Computed values

Compound; Space group; Theory; Result
CaBi(BF4)F6; P21/c; r2SCAN; "per-atom electron population of the occupied Bi(6s) states 0.9; occupied Bi 6s band center relative to the valence band maximum -7.63 eV; per-atom electron population of the occupied Bi(6p) states 0.8; occupied Bi 6p band center relative to the valence band maximum -3.16 eV; per-atom electron population of the occupied B(2p) states 0.8; occupied B 2p band center relative to the valence band maximum -4.29 eV"
orthorhombic TaMoCo; Ima2, No. 46; r2SCAN; "magnitude of CQ(Mo) 1.07 MHz; highest Mo NQR frequency 0.298 MHz; principal component of the electric field gradient at the cobalt site 1.49 ×10²¹ V/m²; quadrupole asymmetry parameter for cobalt 0.36; magnitude of CQ(Co) 15.1 MHz; highest Co NQR frequency 3.20 MHz"